Calculated properties

atomic F on the Rh(100) surface, 1.7 F atoms/nm², most stable site
functional: rev-vdW-DF2
remark: this method missed its lab check on pure metals
adsorption energy (F taken from gaseous HF minus ½ H2, negative if exothermic): -0.22 eV

clean InAs(001) with the β2(2×4) reconstruction, reaction GaCl(g) → GaCl* (adsorption of a growth species), 2.96 nm² slab cell
functional: RPBE//r²SCAN+rVV10
remark: not checked against measurements
adsorption energy (negative if bound): -0.48 eV

atomic B on the Si/Ti-terminated Ti5Si3(0001) surface, 2.1 B atoms/nm², most stable site
functional: RPBE on rescaled rev-vdW-DF2 geometries
remark: the same calculation in rev-vdW-DF2 missed its lab check on pure metals
adsorption energy (B taken from gaseous BH3 minus 3/2 H2, negative if exothermic): -0.18 eV

one He atom on free-standing monolayer 1H-MoS2 with a vacancy of one Mo and three of its S neighbours (cut from the upper face)
functional: RPBE-D3(0) on r²SCAN+rVV10 geometries
remark: r2SCAN+rVV10 missed its lab check on the few such cases measured; the defect has reconstructed, with an atom moved to another site
adsorption energy (in its physisorption well on the upper side, negative if bound): -0.028 eV

atomic P on the N-terminated ε-TaN(10-11) surface, phosphorus coverage of 1.2 nm⁻², most stable position
functional: BEEF-vdW on rescaled rev-vdW-DF2 geometries
remark: the same calculation in rev-vdW-DF2 missed its lab check on pure metals
adsorption energy (P taken from gaseous PH3 minus 3/2 H2, negative if exothermic): -2.00 eV

atomic O on the Si-terminated C49-TiSi2(021) surface, axes a < c < b, 1.2 O atoms/nm², most stable site
functional: RPBE on rescaled rev-vdW-DF2 geometries
remark: the same calculation in rev-vdW-DF2 missed its lab check on pure metals; the real surface would probably be partly covered by its own adatoms
adsorption energy (O taken from gaseous H2O minus H2, negative if exothermic): -0.91 eV

clean (2×2)-reconstructed GaAs(111)A surface, reaction As4(g) → As4* (adsorption of a growth species), 1.66 nm² slab cell
functional: HSE06-D3(BJ)//r²SCAN+rVV10
remark: not checked against measurements
adsorption energy (negative if bound): -0.99 eV

one Xe atom on free-standing monolayer h-BN with a 16-atom hole (four rings, fused as in pyrene) whose 10 rim atoms each carry one H, the relaxed defect's faces differ, one named the top side
functional: RPBE-D3(0) on r²SCAN+rVV10 geometries
remark: r2SCAN+rVV10 missed its lab check on the few such cases measured
adsorption energy (in its physisorption well on the upper side, negative if bound): -0.182 eV

H-covered InN(0001) surface with (2×2) periodicity and N adatoms, reaction InCH3(g) → InCH3* (adsorption of a growth species), 1.30 nm² slab cell
functional: RPBE//r²SCAN+rVV10
remark: not checked against measurements; a bond of the slab itself opens
adsorption energy (negative if bound): -1.26 eV

one Ne atom on free-standing monolayer h-BN with a 13-atom hole (the three rings about one B) whose 9 rim atoms each carry one H
functional: rev-vdW-DF2 on r²SCAN+rVV10 geometries
remark: r2SCAN+rVV10 missed its lab check on the few such cases measured
adsorption energy (in its physisorption well, negative if bound): -0.052 eV

one HCl molecule on free-standing graphene with a six-atom hole (one ring)
functional: HSE06-D3(BJ) on r²SCAN+rVV10 geometries
remark: r2SCAN+rVV10 missed its lab check on the few such cases measured; the molecule can also react with the sheet
adsorption energy (in its physisorption well, negative if bound): -0.252 eV